r2SCAN+SOC gives orthorhombic YGe₃ [No. 63] a mean atomic volume of 20.7 Å^3/atom.